compound; space group; system; method; remark; result
Ti2MoC2Si; #186; neutral Si-on-C antisite (next to 3 Mo and 3 Ti), 48-atom supercell; DFT-HSE06; -; mean density of states in a window of roughly ±0.4 eV centred on E_F 0.240 states/eV per atom
W9NiSi6; #5; -; r2SCAN+rVV10; -; mean density of states in a window of roughly ±0.4 eV centred on E_F 0.450 states/eV per atom
Hf4NiAl; #97; neutral Al-on-Ni antisite, 24-atom supercell; DFT-PBEsol; -; mean density of states in a window of roughly ±0.4 eV centred on E_F 1.072 states/eV per atom
TaNb2CN2; #187; Zr replacing Nb (next to 3 C and 3 N), 1 out of 16; DFT-HSE06; -; mean density of states in a window of roughly ±0.4 eV centred on E_F 0.273 states/eV per atom
La6In2O; #225; neutral In vacancy defect, 36-atom supercell; DFT-PBEsol; -; mean density of states in a window of roughly ±0.4 eV centred on E_F 1.212 states/eV per atom
Ca3Pd8Au; #160; Cu replacing Au, 1 out of 4; DFT-PBEsol; -; mean density of states in a window of roughly ±0.4 eV centred on E_F 0.540 states/eV per atom
Hf2Zr2VS10; #12; neutral native S interstitial, 30-atom supercell; r2SCAN+D3(BJ); -; "mean density of states in a window of roughly ±0.4 eV centred on E_F 0.132 states/eV per atom; spin polarization ratio near the Fermi energy 80.06 %; total spin moment m_s of the cell 2 μ_B; largest atomic spin magnetic moment 1.522 μ_B"
LuCuAs2; #129; Au replacing Cu, 1 out of 8; DFT-r2SCAN; -; mean density of states in a window of roughly ±0.4 eV centred on E_F 0.230 states/eV per atom
SrPtIn4; #11; -; OFR2; -; mean density of states in a window of roughly ±0.4 eV centred on E_F 0.364 states/eV per atom
Ir2Al3; #164; neutral native Al interstitial, 45-atom supercell; optB88-vdW; -; mean density of states in a window of roughly ±0.4 eV centred on E_F 0.462 states/eV per atom
RuBi2; Pnnm; -; SOGGA; -; mean density of states in a window of roughly ±0.4 eV centred on E_F 0.408 states/eV per atom
MgY3Pd2CuAl2; Amm2; -; DFT-PBEsol; -; mean density of states in a window of roughly ±0.4 eV centred on E_F 0.631 states/eV per atom
VRh3; #194; -; rev-vdW-DF2; -; mean density of states in a window of roughly ±0.4 eV centred on E_F 0.745 states/eV per atom
HfNiP; #62; -; DFT-r2SCAN; -; mean density of states in a window of roughly ±0.4 eV centred on E_F 0.466 states/eV per atom
Sr2Rh2GeSi; #99; K replacing Sr (next to 4 Rh and 4 Si), 1 out of 8; DFT-PBEsol; -; mean density of states in a window of roughly ±0.4 eV centred on E_F 0.530 states/eV per atom
EuFe4Al8; #139; neutral Al vacancy defect (10-fold site), 26-atom supercell; HISS; -; "mean density of states in a window of roughly ±0.4 eV centred on E_F 0.250 states/eV per atom; spin polarization ratio near the Fermi energy -12.27 %; total spin moment m_s of the cell 34.81 μ_B; largest atomic spin magnetic moment 6.894 μ_B"
Ag2In; #187; -; DFT-PBEsol; doubtful; mean density of states in a window of roughly ±0.4 eV centred on E_F 0.251 states/eV per atom
PtAuMgAg; #10; -; BEEF-vdW; doubtful; mean density of states in a window of roughly ±0.4 eV centred on E_F 0.358 states/eV per atom
Ni3CuAl6; P3m1; -; mBEEF; -; mean density of states in a window of roughly ±0.4 eV centred on E_F 0.223 states/eV per atom
SrCa3Mg4; P4/mmm; -; DFT (LDA); -; mean density of states in a window of roughly ±0.4 eV centred on E_F 0.875 states/eV per atom
Co3PdNi4; #160; -; DFT-PBEsol; -; "mean density of states in a window of roughly ±0.4 eV centred on E_F 1.248 states/eV per atom; spin polarization ratio near the Fermi energy -63.10 %; largest atomic spin magnetic moment 1.803 μ_B"
Si6GeSn5; Cm; Bi substituting for Sn (site 3 of 5), 1 in 15; DFT-PBEsol; -; mean density of states in a window of roughly ±0.4 eV centred on E_F 0.173 states/eV per atom
Hf3Zr2Se6Te4; #156; Sn replacing Zr (site 1 of 2), 1 out of 6; DFT-PBEsol; -; mean density of states in a window of roughly ±0.4 eV centred on E_F 0.229 states/eV per atom
Ta4PdIr11; P4/mmm; middle pair; DFT-HSE06; -; mean density of states in a window of roughly ±0.4 eV centred on E_F 0.275 states/eV per atom